DFT results

PBEsol gives a (11-20)-oriented surface of InAl3BAs5 (space group R3m) (3.9 Å film) a calculated band gap of 1.44 eV.
HISS predicts that a (100)-oriented surface of HfV2P (space group Cmcm) (5.0 Å film) has a calculated band gap of 0.00 eV.